Computed values

- Ta5VS4 in Aem2, no spin: r2SCAN+rVV10 formation energy per atom -0.86 eV per atom
- BePdLu in P63/mmc: DFT (r2SCAN) formation energy per atom -0.56 eV per atom
- RhFeSr2O6 in R-3m: DFT (r2SCAN) formation energy per atom -2.04 eV per atom
- FeNiF6 in P21/c: DFT (r2SCAN) formation energy per atom -2.26 eV per atom
- ZnIrB in Fdd2: DFT-PBE formation energy per atom -0.14 eV per atom
- SnCdBa in P-62m: DFT (r2SCAN) formation energy per atom -0.57 eV per atom
- La3CaCI3 in P-31m: r2SCAN+rVV10 formation energy per atom -1.09 eV per atom
- Pt3Ac2Si in R-3m: DFT (r2SCAN) formation energy per atom -0.94 eV per atom
- CdRaNa2As2 in Pmc21: r2SCAN+rVV10 formation energy per atom -0.74 eV per atom
- cubic CoO in Fm-3m: r2SCANh formation energy per atom -1.38 eV per atom [experiment: formation enthalpy -237.9 kJ/mol]
- Hg3Cl2 in Pa-3: r2SCAN+rVV10 formation energy per atom -0.44 eV per atom
- Ta2Na2CSb2 in I4/mmm: DFT (r2SCAN) formation energy per atom -0.33 eV per atom
- LaLiC4 in C2: DFT (r2SCAN) formation energy per atom 0.14 eV per atom
- SnHgCu2S4 in I-42m: DFT-PBE formation energy per atom -0.30 eV per atom
- La2TaSbO8 in C2: DFT-PBEsol formation energy per atom -2.83 eV per atom
- MoHgPbO5 in P-1: DFT (r2SCAN) formation energy per atom -1.54 eV per atom